First-principles data

Calculations on solute O at the asymmetric Σ75 (3 -4 0)/(2 -11 10) interface between two CsCl-type RuAl grains misoriented by 52.2° (lowest arrangement found, 1.5 solute atoms per nm²) with PBEsol + Landauer transport (remark: the same calculation in r2SCAN missed its lab check on pure metals' clean boundaries) yield a ΔRA relative to the clean boundary of 0.162 fΩ m², a RA product of 1.44 fΩ m², a R̄ (incident from (3 -4 0) grain) of 66.2 %, a R̄ (incident from (2 -11 10) grain) of 66.3 % and an area-normalised Landauer conductance, G/A of 0.4598 ×10¹⁵ S/m².
Calculations on an O atom (bonded to 3 Ga; 3.03 Å from the defect) at an O vacancy (charge +2; the missing O was bonded to 1 In and 2 Ga; nearest metals Ga at 1.7 Å, Ga at 1.8 Å, In at 2.1 Å, Ga at 3.0 Å and Ga at 3.2 Å) in amorphous InGaO_x (In/Ga = 1/1) with r2SCAN (remark: such values missed their lab check; a learned potential made the glass) yield a ¹⁷O quadrupolar coupling constant C_Q of 5.67 MHz and an EFG asymmetry parameter η of 0.34.
With ωB97M-V//ωB97X-D3(BJ), we obtain for the gas-phase dissociation TaCl4(OEt) → TaCl4 + OEt (remark: not checked against measurements; a structure keeps a stray imaginary mode) a BDE at 0 K of 3.97 eV.
With rev-vdW-DF2 on r2SCAN+rVV10 geometries, we obtain for the reaction Si-O + H2 → Si-H + H-O of one molecule with one Si-O bond in silicon oxycarbide (amorphous, 9 at% C, 0 at% H, model formula Si42C10O64) (arithmetic mean across 3 typical bonds) (remark: barely checked against measurements; the glass is a bond-switching model; probably about 0.2 eV too low, to judge by coupled cluster on molecules; at some sites the attacked bond doesn't fully break) a ΔE‡ (relative to the separated gas molecule and glass) of 2.45 eV and an activation energy relative to the molecule's lowest-energy state next to the bond of 2.33 eV.
With HSE06 on r2SCAN geometries, we obtain for substitutional C on the As site at a perfect screw dislocation in cubic GaAs (F-43m) (Burgers vector 1/2⟨110⟩, line along ⟨110⟩, core structure: glide set, reconstructed with a double period, one defect per 16.0 Å of line) (remark: not checked against measurements) a most stable charge state at the dislocation core with the Fermi level at mid-gap of -1 e, a ground-state charge of the defect in bulk material away from the dislocation, EF at the middle of the band gap of -1 e and a (+1/-1) transition level above the bulk valence band maximum for the defect at the dislocation core of 0.38 eV.
With r2SCAN+rVV10, we obtain for wz-ZnO (cell relaxed to zero stress) a cell volume per cation of 23.41 Å3, a ratio of lattice constants c/a of 1.611 and a mean u parameter of 0.3795.
With HSE06, we obtain for the boron-carbon pair (B(Si)–C(i)) in 4H-SiC (4H polytype, charge 0, spin 1/2, on the hexagonal site of Si, about Cs symmetry, nucleus: B with 3 C at 1.46 to 1.58 Å, part of the defect, 1.46 Å from the atom with the most spin) (remark: in a test radical the isotropic part was over 25% off the all-electron value) a smallest-magnitude principal value of the ¹¹B hyperfine tensor of -21.4 MHz, a middle ¹¹B hyperfine tensor eigenvalue (ordered by magnitude) of -24.5 MHz, a principal ¹¹B hyperfine coupling constant with the largest absolute value of -27.9 MHz and a core contribution to A_iso(¹¹B) of 1.95 MHz.
With r2SCAN-D4//PBE0-D3(BJ), we obtain for the gas-phase reaction FeCpMe(CO)2 → FeCpMe(CO) + CO (remark: this method missed its lab check) a DH_298 (bond dissociation enthalpy) of 182.3 kJ mol⁻¹.